1. BaSrAu4 (Immm): HSE06 calculated band gap 0.00 eV